[r²SCAN+rVV10] K₃F₂ (space group P3̄m1): width of the hyperbolic range of photon energy = 1.78 eV, chroma C* = 30, lightness L* = 69, redness a* = 24, yellowness b* = 19, least plasma energy over polarisations = 0.06 eV
[harmonic phonons in HSE06 (as a correction to r²SCAN's)] LiLuO2 (space group I41/amd), element: Li: root-mean-square displacement of Li along one axis at 0 K by HSE06 = 0.105 Å, root-mean-square displacement of Li along one axis at 298 K by HSE06 = 0.173 Å